diamond-cubic Ge (Fd-3m), Ag on Ge's site, in its lowest form at each charge by HSE06 hybrid DFT (remark: the spin is unsure) → CTL (0/-1) referenced to the valence band edge, cell volume changed hydrostatically by -1.5% 0.308 eV, CTL (0/-1) referenced to the valence band edge, cell volume changed hydrostatically by +1.5% 0.323 eV, thermodynamic transition level (0/-1) relative to the valence band maximum, uniaxial stress along [110] giving -1% strain, energetically preferred orientation 0.193 eV, thermodynamic transition level (0/-1) relative to the valence band maximum, uniaxial stress along [110] giving +1% strain, energetically preferred orientation 0.215 eV
cubic BAs (F-43m, #216), Zn-for-B substitution, ground-state structure at each charge state q by HSE06 hybrid DFT (remark: not checked against measurements) → CTL (0/-1) referenced to the valence band edge, cell volume changed hydrostatically by -1.5% 0.041 eV, CTL (0/-1) referenced to the valence band edge, cell volume changed hydrostatically by +1.5% 0.044 eV, (0/-1) transition level above the valence band maximum under -2% biaxial (001) in-plane strain, for the lowest-energy orientation 0.017 eV, thermodynamic transition level (0/-1) relative to the valence band maximum, uniaxial stress along [110] giving -1% strain, energetically preferred orientation 0.031 eV, thermodynamic transition level (0/-1) relative to the valence band maximum, uniaxial stress along [110] giving +1% strain, energetically preferred orientation 0.021 eV